La3CoInS7 (P63)
functional: DFT-r2SCAN
electron mass (along c): 5.3 m_e

CuPd2Zr (Pmmn, #59)
functional: DFT-r2SCAN
mean Bader basin volume (Zr): 12.8 Å³
mean Bader basin volume (Pd): 18.0 Å³
mean Bader basin volume (Cu): 13.4 Å³

AuPd2F11 (Ibam, #72)
functional: r²SCAN + spin-orbit coupling
valence spin splitting: 0.00 meV
valence spin splitting coefficient α: 0.00 eV Å
conduction spin splitting: 0.00 meV
conduction spin splitting coefficient α: 0.00 eV Å

Au3YSi2 (C2/m, #12)
functional: DFT-r2SCAN
volume: 18.9 Å³/atom

SnRhRuMn (F-43m, #216)
functional: DFT-r2SCAN
interband ε2 (0.5 eV): 23
interband ε2 (0.75 eV): 23
interband ε2 (1 eV): 24
interband ε2 (1.25 eV): 19
interband ε2 (1.5 eV): 18
interband ε2 (2 eV): 18

NiSrCs2F6 (Fm-3m, #225)
functional: r²SCAN+U
mean spins with what they induce (Ni): 2 μB

MoMnIr2 (P4/mmm)
functional: DFT-r2SCAN
quadrupole coupling size (Mn): 12.5 MHz
highest NQR line (Mn): 3.75 MHz

SnAu2Gd2 (P4/mbm, #127)
functional: DFT-r2SCAN
mean Bader basin volume (Gd): 17.8 Å³
mean Bader basin volume (Au): 27.1 Å³
mean Bader basin volume (Sn): 30.2 Å³

Ir4YCa (F-43m, #216)
functional: DFT-r2SCAN
electrons per atom (filled shells, Y 4d): 2.1
band centre from the Fermi level (filled shells, Y 4d): -2.84 eV
electrons per atom (filled shells, Ir 5d): 8.0
band centre from the Fermi level (filled shells, Ir 5d): -2.88 eV

CaIr4In2Sn4 (I-42m)
functional: DFT-r2SCAN
reflectance (450 nm): 52 %
reflectance (550 nm): 48 %
reflectance (633 nm): 45 %
reflectance (650 nm): 45 %

AlCuPdBa (R3m, #160)
functional: DFT-r2SCAN
unscreened plasma energy of free electrons: 5.16 eV
least unscreened plasma energy over polarisations: 2.30 eV
lowest plasmon: 8.78 eV
plasmonic quality −ε1/ε2 at 633 nm: 0.74
sunlight absorbed by an opaque piece: 37 %
daylight through a 10 nm film: 49 %

Al11Zr5 (P4mm, #99)
functional: DFT-r2SCAN
volume: 17.7 Å³/atom

PtAgO3 (Fd-3m, #227)
functional: DFT-r2SCAN
states at Fermi level with spin-orbit coupling: 0.52 per eV per atom

MnWO4 (C2/c)
functional: r²SCAN+U
hole mass (at 21° from [101]): 1.2 m_e
hole mass (along b): 3.3 m_e
hole mass (at 23° from [10−1]): 6.6 m_e

Cu2ScSi2 (I4/mmm, #139)
functional: DFT-r2SCAN
electrons per atom (filled shells, Sc 3d): 2.0
band centre from the Fermi level (filled shells, Sc 3d): -2.37 eV
electrons per atom (filled shells, Cu 3d): 9.7
band centre from the Fermi level (filled shells, Cu 3d): -4.11 eV
electrons per atom (filled shells, Si 3p): 3.4
band centre from the Fermi level (filled shells, Si 3p): -3.98 eV

RuRhF6 (P312, #149)
functional: DFT-r2SCAN
mean electron mass: 33.00 m_e